Compound, Space group, Method, E_f [eV per atom]
Zr6CoSb2, P-62m, r2SCAN meta-GGA, -0.6